Task: estimate the r2SCAN+rVV10 result for the etch step Cl2(g) → 2 Cl (each on 2 Ru) (Cl2 breaking its Cl-Cl bond) on clean Ru(10-10) surface (simulation cell with a 0.92 nm² cross-section parallel to the surface) (remark: not checked against measurements; no saddle was found; r2SCAN+rVV10's magnetism here may be an artefact).
Answer: forward activation energy, relative to the initial state (IS) 0.00 eV

Task: estimate the scalar-relativistic r2SCAN result for an isolated pair of neutral Ti and Se atoms (lowest electronic state found, spin-unrestricted).
Answer: difference between the numbers of majority- and minority-spin electrons at 0.6 Å 0.00, difference between the numbers of majority- and minority-spin electrons at 0.7 Å 0.00, difference between the numbers of majority- and minority-spin electrons at 0.8 Å 0.00, difference between the numbers of majority- and minority-spin electrons at 0.9 Å 0.00, difference between the numbers of majority- and minority-spin electrons at 1 Å 2 and difference between the numbers of majority- and minority-spin electrons at 1.1 Å 4